{"formula": "zircon-type HfSiO₄", "case": "nearest-neighbor Va_O–Ti_Hf pair, charge +1, spin 1/2, about Cs symmetry, nucleus: O with 1 Si at 1.62 Å, 1 Ti at 2.07 Å and 1 Hf at 2.29 Å, 2.07 Å from the atom with the most spin, mean of 2 alike", "xc": "DD-PBE0 on HSE06 geometries", "remark": "the sign means little, as η is near 1", "quadrupole coupling eQVzz/h of ¹⁷O [MHz]": -3.05}
{"formula": "otherwise H-covered AlN(0001)", "case": "reaction GaCl(g) + NH2* → NH(GaHCl)* (insertion in a surface bond) at a surface Al atom, H on three top atoms in four, a neighbouring Al bears H, 1.00 nm² cell", "xc": "transition-state theory on ωB97M-V//r2SCAN+rVV10", "remark": "not checked against measurements; a lower path may exist; the surface rearranged as it relaxed", "log10 of the rate of crossing the barrier in s⁻¹ (from the gas at 1 Torr, per free site, 1100 °C)": -0.3, "log10 of the rate of crossing the barrier in s⁻¹ (from the gas at 1 Torr, per free site, 1350 °C)": 0.1, "log10 of the rate of crossing the barrier in s⁻¹ (from the gas at 1 Torr, per free site, 1600 °C)": 0.5, "log10 of the rate constant of crossing the barrier in s⁻¹ (from the adsorbed state, 1100 °C)": 3.0, "log10 of the rate constant of crossing the barrier in s⁻¹ (from the adsorbed state, 1350 °C)": 4.6, "log10 of the rate constant of crossing the barrier in s⁻¹ (from the adsorbed state, 1600 °C)": 5.7}
{"formula": "solid Mg2(C8H11N2)2(tBu)2 (C8H11N2 has SMILES CC(C)N=Cc1ccc[n-]1)", "case": "molecular crystal, space group P-1, 1 formula unit per primitive cell", "xc": "r2SCAN-D4//rev-vdW-DF2", "remark": "the same calculation in rev-vdW-DF2 missed its lab check on differences between like compounds; melting and decomposition are ignored; this method overstates metal-organics' vapor pressures, on average over tenfold", "log10 of the vapor pressure in Pa (25 °C)": -5.8, "log10 of the vapor pressure in Pa (125 °C)": 0.5, "log10 of the vapor pressure in Pa (175 °C)": 2.6, "log10 of the vapor pressure in Pa (225 °C)": 4.3, "sublimation temperature at a vapor pressure of 1 Torr [K]": 436}
{"formula": "the reaction CH3N(CH3)CH2CH* → CH3N(CH3)CHCH* + H* on Al-terminated NiAl(100)", "xc": "RPBE//rev-vdW-DF2", "activation barrier from the adsorbed reactant [eV]": 0.96}
{"formula": "WCl₄I + HI → WCl₃I₂ + HCl (gas-phase protonolysis)", "xc": "CCSD(T)//ωB97X-D3(BJ)", "remark": "the same calculation in ωB97M-V missed its lab check on activation energies; strong spin-orbit coupling is left out; its basis overbinds saddles with such heavy atoms, so the barrier is probably too low", "activation enthalpy at 298 K (from separated reactants, doublet path) [kJ/mol]": 11.6}
{"formula": "bare Au(111) following fluorine adsorption, 27.5 × 10¹⁴ cm⁻² F added", "case": "reaction 1/2 F2(g) → F(surface), 0.87 nm² cell", "xc": "RPBE//r2SCAN+rVV10", "remark": "r2SCAN+rVV10 missed its lab check; a rebuilt layer, which a real surface needn't reach", "mean reaction energy (from zero up to this coverage) [eV]": -1.29, "mean reaction energy (from 20.6 per nm² up to this coverage) [eV]": -1.21}
{"formula": "4H-SiC", "sg": "P6₃mc", "case": "nearest-neighbor Fᵢ–Va_Si pair, on the quasi-cubic site of Si, net spin 2 μB at charge -1 and 1 μB at charge -2", "xc": "HISS", "remark": "the spin is unsure", "mass-weighted displacement ΔQ between the charge states (-1/-2) [amu^½ Å]": 1.23, "largest displacement of an atom between the charge states (-1/-2) [Å]": 0.21}
{"formula": "InGaZnO₄ (amorphous, quench rate = 3 K/ps)", "case": "O atom (bonded to 2 In and 1 Zn; 2.94 Å from the defect) at an O vacancy with one H 2.4 Å away (charge -1; as H on metal; the missing O was bonded to 2 Ga and 1 Zn; the metals nearest to the vacant site are Zn at 1.4 Å, Ga at 1.4 Å, Ga at 2.0 Å, Zn at 3.4 Å and Zn at 3.7 Å)", "xc": "HSE06 on r2SCAN geometries", "remark": "such values missed their lab check; a learned potential made the glass; it may ionize in a larger cell; metals trap two of the electrons, and in HSE06 such forms are almost never as stable as charge +1", "quadrupole coupling C_Q of ¹⁷O [MHz]": 6.21}
{"formula": "Ge(100)-(2×1), with one H on each dimer atom", "case": "etch step (*Ge)2(*GeH)Ge• + CHF3(g) → (*Ge)2(*GeH)GeF + CHF2(g) (the dangling bond taking F from CHF3), 1.28 nm² cell", "xc": "HSE06-D3(BJ)//r2SCAN+rVV10", "remark": "its k-points omit Γ, so the gap may be too wide", "calculated gap of the thin slab with its surface states (before the step) [eV]": 1.09, "highest occupied level of the slab (before the step, relative to vacuum) [eV]": -5.11, "lowest unoccupied level of the slab (before the step, relative to vacuum) [eV]": -4.02, "calculated gap of the thin slab with its surface states (at the transition state) [eV]": 0.94, "calculated gap of the thin slab with its surface states (after the step, with any gaseous product gone) [eV]": 1.75, "highest occupied level of the slab (after the step, with any gaseous product gone, relative to vacuum) [eV]": -5.42}
{"formula": "otherwise H-saturated Si(110) surface", "case": "band of the bend of SiH bonded to two Cl and Ge (the lower in wavenumber of 2 such; one mode per cell) at the reacting site after the step SiHCl3(g) → SiHCl2* + Cl* (at two bonded surface atoms (bare Ge and bare Ge)), 1.3 nm² cell", "xc": "DFT (PBEsol)", "remark": "not checked against measurements; the product may have lower forms", "infrared intensity (per cell, field normal to the surface) [km/mol]": 52}
{"formula": "monoclinic ZrO₂", "sg": "P2₁/c", "case": "nearest-neighbor Va_O–Al_Zr pair, charge +2, spin 1/2, on the O site with 3 Zr at a mean 2.09 Å, about C1 symmetry, nucleus: O with 3 Zr at 2.07 to 2.16 Å, 2.76 Å from the atom with the most spin", "xc": "PBEsol on HSE06 geometries", "isotropic ¹⁷O hyperfine coupling a [MHz]": -4.83, "axial ¹⁷O hyperfine coupling b (A∥ = a + 2b) [MHz]": -5.16, "quadrupole coupling eQVzz/h of ¹⁷O [MHz]": -1.05, "net spin on the atom (in its Voronoi cell) [electrons]": 0.032}
{"formula": "B1 MgO", "case": "nearest-neighbor Va_Mg–Sc_Mg pair, charge 0, spin 1/2, about Cs symmetry, nucleus: O with 5 Mg at 2.00 to 2.06 Å, 3.06 Å from the atom with the most spin, mean of 2 alike", "xc": "r2SCAN on HSE06 geometries", "remark": "HSE06, which gave the structure, may spread the hole too far; in a test radical the isotropic part was over 25% off the all-electron value", "isotropic ¹⁷O hyperfine coupling a [MHz]": -6.61, "axial ¹⁷O hyperfine coupling b (A∥ = a + 2b) [MHz]": -9.01}